Computed values

PBEsol + non-self-consistent spin-orbit coupling on rescaled r²SCAN geometries run on cubic AlRu in Pm-3m, freestanding (110) thin film (t = 1.05 nm), [001] transport, 5 ML slab, 300 K (remark: not checked against measurements; functionals differ widely on its moments) finished: ballistic conductance normalised to width = 15.8 G₀/nm, conductance per unit cross-section in the ballistic limit = 1.16 ×10¹⁵ S/m², ballistic conductance per unit area relative to bulk = 0.919, (σ/τ)/(σ/τ)_bulk at equal constant τ = 0.650
r²SCAN + T-matrix and Boltzmann transport run on cubic diamond (C), interstitial Li (Li_{i}), defects of charge -1 at 1 × 10²⁰ cm⁻³, no scattering by free electrons or holes (remark: this method missed its lab check on dopants that give free carriers) finished: lattice thermal conductivity κL at room temperature with the defect modeled as a massless force-constant perturbation = 897 W m⁻¹ K⁻¹
RPBE//rev-vdW-DF2 run on CH3N(CH3)CH(O)CHN(CH3)CH3 adsorbed on Co(0001) (remark: the same calculation in rev-vdW-DF2 missed its lab check) finished: formation energy ΔEf with respect to gaseous CH4, NH3, H2O and H2 = 9.30 eV
r²SCAN on r²SCAN+rVV10 geometries run on Mo(110), with half a layer of O in threefold hollows (2×1), N atom (bonded to 2 C and Si, and to Mo of the surface; one of 2 alike) of intact adsorbed SiMe2(NMe2)2, coverage 0.89 per nm² finished: ground-state q_Bader(N) = -1.37 e, final-state Bader charge of N, including the core-hole charge = -1.27 e, screening electrons gained by the adsorbate with the core hole (Bader count, which overstates charge transfer) = 0.43, initial-state ΔBE(N 1s) range across like atoms (max − min) = 0.08 eV
vdW-DF2 run on SiMe3(NMe2) adsorbed on bare Rh(111), coverage 1.01 per nm², intact (remark: the same calculation in r2SCAN+rVV10 missed its lab check) finished: Ead (negative values indicate attraction to the surface) = -0.81 eV
PBE0-D3(BJ)//ωB97X-D3(BJ) run on the gas-phase protolysis Ir(EtCp)(cod) + HCOOH → Ir(HCOO)(cod) + EtCpH, EtCpH: 1-ethylcyclopentadiene, cod: 1,5-cyclooctadiene (remark: the same calculation in ωB97M-V missed its lab check on transition metals' reaction enthalpies) finished: 298 K reaction enthalpy = 97.6 kJ mol⁻¹
r²SCAN+rVV10 run on otherwise H-passivated 4H-SiC(0001), reaction BH2* → BH* + H* (decomposition of an adsorbed fragment; the group's H moves to a surface Si atom that is two bonds from its site) at two neighbouring top atoms (Si-BH2 and bare Si), 0.98 nm² slab cell finished: ΔZPE‡ = -0.07 eV, ZPE contribution to the reaction energy ΔE = -0.05 eV
r²SCAN+rVV10 run on adsorbate-free GaN(10-10), reaction NH2N(CH3)2(g) → NH2* + N(CH3)2* (dissociative adsorption; NH2 goes to the N atom and N(CH3)2 to the Ga atom) at two top atoms that surface each other across a trough (bare Ga and bare N), 1.32 nm² slab cell (remark: this method missed its lab check on barriers) finished: Ea from the adsorbed state = 2.56 eV, apparent barrier referenced to separated reactants = 0.24 eV, reverse activation energy = 1.83 eV
transition-state theory on CCSD(T)//PBE0-D3(BJ) run on the gas-phase reaction WF6 + H2O → WF5(OH) + HF (remark: not checked against measurements; the barrier from the reactants' complex may be much higher) finished: log10 k_eff (s⁻¹) per molecule at 100 Pa co-reactant pressure and 200 °C = -6.2, log10 k_eff (s⁻¹) per molecule at 100 Pa co-reactant pressure and 300 °C = -4.6, log10 k_eff (s⁻¹) per molecule at 100 Pa co-reactant pressure and 400 °C = -3.5
r²SCAN+rVV10 run on HfO2, tetragonal, S.G. P42/nmc, 6.25% of cation sites occupied by Ti, polar-phase (111) in-plane lattice, ε∥ = +3%, this phase in its lowest-energy epitaxial orientation, single quasirandom Hf30Ti2O64 supercell (remark: the tetragonal cell is distorted, and is tetragonal only on average) finished: Bader charge of Ti (average) = 2.35 e, Bader charge of Hf (average) = 2.73 e, Bader charge of O (average) = -1.35 e
r²SCAN+rVV10 run on bare monoclinic ZrO2(-111), top Zr atom (originally bonded to 6 O) carrying 4 OCH3 (the surface has 4 H on its O atoms), 1.33 nm² cell (remark: a state may be metastable) finished: atoms-in-molecules (AIM) Bader charge of Zr = 2.67 e, total ligand charge from Bader analysis = -2.71 e, outward shift of the Zr atom = 1.92 Å, shortest Zr–surface bond length = 2.03 Å, no. of Zr-surface bonds left = 2
B2GP-PLYP-D3(BJ)//ωB97X-D3(BJ) run on removal of one oxygen atom from an isolated V(O)H3 molecule to leave VH3 (remark: not checked against measurements) finished: BDE at 0 K = 6.83 eV
harmonic transition-state theory on r²SCAN+rVV10//rev-vdW-DF2 run on the reaction Mo(NH2)Cl3* → MoCl3* + NH2* on Mo/N-terminated β-Mo2N(001) (remark: the same calculation in rev-vdW-DF2 missed its lab check on barriers; may include the slab's own magnetism) finished: log10 of the rate constant of the forward reaction in s⁻¹ at 200 °C = -1.2, log10 of the rate constant of the forward reaction in s⁻¹ at 300 °C = 1.3, log10 of the rate constant of the forward reaction in s⁻¹ at 400 °C = 3.0
HSE06 on r²SCAN geometries run on a-In-Ga-O (cation ratio In:Ga = 1:1), In atom (neighbours O at 2.13, 2.13, 2.21, 2.21 and 2.30 Å; nearest metal Ga at 3.12 Å; 4.55 Å from the defect) at an O vacancy (charge +1; the missing O was bonded to 3 Ga; nearest metals Ga at 1.8 Å, Ga at 2.5 Å, Ga at 2.7 Å, In at 3.0 Å and Ga at 3.3 Å) (remark: a learned potential made the glass; it may ionize in a larger cell; this form is never the stable one in HSE06) finished: s contribution to the local spin moment in the PAW sphere = 0.004 electrons, on-site p spin magnetisation within the PAW radius = 0.001 electrons, local d spin magnetization in the PAW sphere = 0.000 electrons
r2SCAN run on hexagonal Ru in P63/mmc, under [0001] uniaxial compressive stress finished: lowest elastic wave modulus when strained 14% in compression = 38.8 GPa
binary-encounter-Bethe (BEB) theory on Hartree-Fock orbitals with an ωB97M-V threshold run on gaseous SiCl(NMe2)3, name: chlorotris(dimethylamino)silane (remark: not checked against measurements) finished: total ionisation cross section σ_ion for 10 eV electrons = 0.591 Å², total ionisation cross section σ_ion for 12 eV electrons = 1.51 Å², total ionisation cross section σ_ion for 15 eV electrons = 3.74 Å², total ionisation cross section σ_ion for 20 eV electrons = 9.75 Å², total ionisation cross section σ_ion for 30 eV electrons = 19.0 Å², total ionisation cross section σ_ion for 50 eV electrons = 27.0 Å²
PBE0-D3(BJ)//ωB97X-D3(BJ) run on gas-phase dissociation Ti(NEtMe) → Ti + NEtMe (remark: not checked against measurements; a ground state's spin is unsure) finished: BDE at 0 K = 3.08 eV
HSE06 on r²SCAN geometries run on a-In-Ga-O (cation ratio In:Ga = 1:2), metal with the most spin at an O vacancy holding one H (charge 0; with one electron trapped on metals) (remark: not checked against measurements; a learned potential made the glass; this method's Ga and In couplings were 30 to 70% too small in two measured radicals; the isotropic part lacks core polarization; such forms are almost never the stable ones) finished: isotropic ¹¹⁵In hyperfine coupling (mean over 4 sites where that is In) = 6655 MHz, lowest ¹¹⁵In Fermi contact hyperfine coupling over 4 sites where the metal in question is In = 2667 MHz, maximum isotropic ¹¹⁵In hyperfine coupling constant among 4 sites where that atom is In = 9128 MHz, scatter (1σ) of the isotropic ¹¹⁵In hyperfine coupling (over 4 sites where that is In) = 2795 MHz
harmonic transition-state theory on r²SCAN+rVV10//rev-vdW-DF2 run on elementary step CH2* + O* → CH* + OH* on Ir(111) (remark: the same calculation in rev-vdW-DF2 missed its lab check on barriers) finished: log10 k_fwd (s⁻¹ per site, unit coverages) at 200 °C = -0.8, log10 k_fwd (s⁻¹ per site, unit coverages) at 300 °C = 1.6, log10 k_fwd (s⁻¹ per site, unit coverages) at 400 °C = 3.4, lg(k_rev/s⁻¹) at 300 °C, site-normalised, unit coverages = -3.1
HSE06 ΔSCF on r²SCAN geometries run on alpha-Al2O3 in R-3c, F on O's site next to a vacancy of O, charge -1, atom: Al with 3 O at 1.96 to 2.12 Å and 1 Al at 2.46 Å, 1.2 Å from the defect (remark: such values missed their lab check, which had only other elements) finished: ΔBE(Al 2p) vs. defect-free bulk = -2.65 eV
PBE0-D3(BJ) run on gas-phase reaction MoCl4(NCMe)2 → MoCl4(NCMe) + MeCN, NCMe: acetonitrile (remark: this method missed its lab check) finished: BDE at 298 K = 52.8 kJ mol⁻¹, ΔrS(298 K, 1 bar) = 145 J/(mol K)
B2GP-PLYP-D3(BJ)//ωB97X-D3(BJ) run on gas-phase dissociation ZrCl2(NEtMe) → ZrCl(NEtMe) + Cl (remark: not checked against measurements; a ground state's spin is unsure) finished: BDE at 0 K = 5.46 eV
a collision-limit estimate on CCSD(T)//PBE0-D3(BJ) run on gas-phase reaction AlHBr2 → AlHBr + Br (remark: not checked against measurements) finished: log10 of an upper bound on the high-pressure rate constant in s⁻¹ at 200 °C = -29.8, log10 of an upper bound on the high-pressure rate constant in s⁻¹ at 300 °C = -21.7, log10 of an upper bound on the high-pressure rate constant in s⁻¹ at 400 °C = -16.0
scalar-relativistic r²SCAN run on pair of neutral Nb and Ir atoms in vacuum, screened-to-unscreened ratio of the internuclear potential, for the lowest state found (remark: not checked against measurements) finished: interatomic screening function at 0.35 Å separation = 0.0814, interatomic screening function at 0.4 Å separation = 0.0639, interatomic screening function at 0.45 Å separation = 0.0502, interatomic screening function at 0.5 Å separation = 0.0394, interatomic screening function at 0.6 Å separation = 0.0254, interatomic screening function at 0.7 Å separation = 0.0170
RPBE//r²SCAN+rVV10 run on α-AlF3(01-12) at its fivefold-coordinated site, reaction Al* + 3 F* + 2 NMe3(g) → Al vacancy + AlF3(NMe3)2(g) at a top Al atom (originally bonded to 5 F), lateral cell area of 1.92 nm² (remark: not checked against measurements) finished: total reaction energy per atom removed = 1.35 eV
r2SCAN run on a-InGaZnO4 at a low density of 4.75 g/cm³, In atom (neighbours O at 2.13, 2.14, 2.17 and 2.33 Å; H at 1.74 Å; nearest metal Zn at 2.87 Å; 1.74 Å from the defect) at interstitial H (charge -1; as H on metal; nearest metals In at 1.7 Å, In at 3.0 Å, Ga at 3.2 Å, In at 3.3 Å and Zn at 3.6 Å) (remark: such values missed their lab check, which had only other elements; a learned potential made the glass; usually not the lowest form at this charge) finished: ¹¹⁵In C_Q = -353 MHz, EFG asymmetry parameter η = 0.46
PBEsol on HSE06 geometries run on a-Al2O3/a-InGa3Zn2O8 stack, model's 21 Al atoms bonded to four O in the amorphous Al2O3 in a stack (remark: atoms' shifts narrowly missed their lab check; one small model of the interface; the frozen core made Al's shifts 12% off in test molecules) finished: average Al 2p binding-energy shift in the initial-state approximation, referenced to the mean of the aluminum atoms inside the amorphous Al2O3 = -0.06 eV, lowest initial-state shift ΔEB of the Al 2p level relative to its mean in the interior of the amorphous Al2O3 = -0.71 eV, highest initial-state Al 2p binding energy shift with respect to the average inside the a-Al2O3 = 0.75 eV
HSE06 on r²SCAN geometries run on amorphous Ga-Zn oxide (Ga:Zn = 1:1), O atom (bonded to 1 Ga and 3 Zn; 3.14 Å from the defect) at an O vacancy (charge 0; the missing O was bonded to 3 Ga; nearest metals Ga at 1.5 Å, Ga at 1.7 Å, Ga at 2.7 Å, Zn at 3.1 Å and Zn at 3.2 Å) (remark: such values missed their lab check; a learned potential made the glass) finished: NQCC C_Q for ¹⁷O = 2.18 MHz
PBE0-D3(BJ)//ωB97X-D3(BJ) run on the gas-phase ion-pair formation e⁻ + Mo(O)EtCl → MoOCl⁻ + C2H5⁺ + e⁻ (remark: not checked against measurements; a ground state's spin is unsure) finished: thermodynamic threshold energy at 0 K = 9.36 eV
r2SCAN run on amorphous Ga2O3 (a-Ga2O3), Ga atom (bonded to 4 O at 1.87 to 1.91 Å), defect-free quenched configuration #4 (remark: such values missed their lab check; a learned potential made the glass) finished: C_Q(⁷¹Ga) = -17.7 MHz, EFG asymmetry parameter η = 0.52
HSE06-D3(BJ)//r²SCAN+rVV10 run on β-ZrF4(100) + 1 ZrF4 unit, reaction Zr* + 4 F* + 2 H(Me2amd)(g) → ZrF2(Me2amd)2(g) + 2 HF(g) (Me2amd = N,N'-dimethylacetamidinate) at the added Zr atom (originally bonded to 6 F), lateral cell area of 1.54 nm² (remark: r2SCAN+rVV10 missed its lab check on which materials etch) finished: total reaction energy per atom removed = 2.34 eV
DD-r²SCAN run on monoclinic HfO2 in P21/c, N on O's site, on the O site with 3 Hf neighbours at a mean 2.08 Å, net spin 1 μB at charge +2 and 0 μB at charge +1, in a metastable form at charge +1 (remark: it has rearranged away from the named sites; one charge is never the lowest (negative U); the host also self-traps holes; such values missed their lab check) finished: vertical emission energy for radiative capture of a hole by the defect in charge state +1 = 0.83 eV, vertical photoionisation energy for hole release from charge state +2 = 3.95 eV